DFT results

crystal & symmetry & functional & remark & result \\
\hline
La₃SbSe₃ & R3c & DD-r2SCANH with spin-orbit coupling & - & DD-r²SCANH Eg(min. direct) − Eg(fundamental) 0.00 eV \\
NbNi5I2 & I4/mmm & r2SCAN+rVV10 & - & volumetric mass density 7.59 g/cm3; E_coh 4.37 eV atom⁻¹; DOS at the Fermi level 0.501 per eV per atom \\
CeCo₂Zn intermetallic & Fm-3m & DFT-PBE & - & cell volume per atom 15.4 Å³ per atom \\
Li2LaCuAs2 & C2/m & DFT-PBE & - & magnetic moment per atom 0.00 μB/atom \\
lutetium iridium boride Lu₂Ir₆B & P4/mmm & DFT (r2SCAN) & - & formation energy -0.68 eV atom⁻¹ \\
TiTa₂Os₄IrB₂ & P4/mbm & DFT-PBE & - & magnetic moment per atom 0.00 μB/atom \\
Heusler Fe₂TiGe & - & DFT (r2SCAN) & - & volumetric mass density 8.18 g/cm3; E_coh 4.76 eV atom⁻¹ \\
cesium scandium chromium fluoride CsScCrF₆ & I-4m2 & r2SCAN+U & the magnetic order is undecided & maximum on-site magnetic moment 3.11 Bohr magnetons; saturation magnetization 0.00 T; lowest energy among non-FM spin configurations, referenced to FM 0.0 meV per magnetic atom \\
potassium lithium vanadium oxide K₂LiVO₄ & C2/m & DFT (r2SCAN) & - & clamped-ion permittivity ε∞ computed with the r2SCAN functional 2.78 \\
cesium gold sulfide CsAu₃S₂ & P-3m1 & DD-r2SCANH with spin-orbit coupling & - & DD-r²SCANH Eg(min. direct) − Eg(fundamental) 0.00 eV \\
Rb₃SbO₄ & I-42m & DFT (r2SCAN) & - & cell volume per atom 22.9 Å³ per atom \\
rubidium barium aluminum fluoride RbBaAlF₆ & P3m1 & hybrid DFT (HSE06) & - & formation energy -3.69 eV atom⁻¹ \\
Heusler Ru2MnGa & Fm-3m & DFT (r2SCAN) & - & formation energy -0.34 eV atom⁻¹ \\
Ta4V5Al3 & Amm2 & DFT (r2SCAN) & - & magnetic moment per atom 0.00 μB/atom \\
palladium platinum sulfide PdPt₃S₄ & Cmmm & HSEsol & - & calculated VBM–CBM gap 1.35 eV \\
MoSeBr₃ & C2/m & hybrid DFT (HSE06) & - & calculated VBM–CBM gap 1.40 eV \\